DFT results

formula  symmetry  theory  remark  enthalpy of mixing ΔH_mix from the R-3 end members K3ScCl6 and Rb3ScCl6 [meV per atom]
RbK2ScCl6  R-3  LDA  doubtful: it includes the strain energy of another functional's geometry  7.959